Simulation summary

When B1 CeN (-1% biaxial strain in the (111) plane) is calculated with r2SCAN, the average vF is 2.409 10⁵ m/s, the strain energy per atom is 3.205 meV/atom and the average in-plane normal stress (+ tensile, − compressive) is -2.850 GPa.
When BaZrN₂ (space group R3̄m) (-1.6% biaxial strain in the (10-10) plane) is calculated with LDA, the average vF is 3.018 10⁵ m/s.
When Au₂CuP (space group P4/mmm) is calculated with r2SCAN (remark: doubtful), the average vF is 6.987 10⁵ m/s.
We ran r2SCAN+SOC on Si (space group R3̄m) (remark: doubtful) and found that its average vF is 15.65 10⁵ m/s.
We ran HSE06 on B2 ScP (remark: doubtful) and found that its average vF is 3.489 10⁵ m/s.
When CV₂ (space group P3̄m1) is calculated with SCAN, the average vF is 2.375 10⁵ m/s.
We ran HSE06 on Ca₂In (space group I4/mmm) and found that its average vF is 7.013 10⁵ m/s.
We ran PBEsol on AgInSeTe (space group R3m) (remark: doubtful) and found that its average vF is 3.456 10⁵ m/s.
When PdS (space group P63/mmc) (-1% biaxial strain in the (0001) plane) is calculated with PBEsol (remark: doubtful), the average vF is 3.451 10⁵ m/s.
We ran LDA on L12 Ni3Fe (space group Pm-3m) (+4.5% biaxial strain in the (111) plane) (remark: doubtful) and found that its average vF is 2.875 10⁵ m/s.
We ran TM on Ni₃Mg (space group I4/mmm) (on the lattice of Pd3Mg) and found that its average vF is 2.094 10⁵ m/s, its spin polarisation near the Fermi level is -68.39 % and its maximum spin magnetic moment on a single atom is 0.738 μB.
When Ti2MoPt (space group P4/mmm) is calculated with LDA (remark: doubtful), the average vF is 3.120 10⁵ m/s.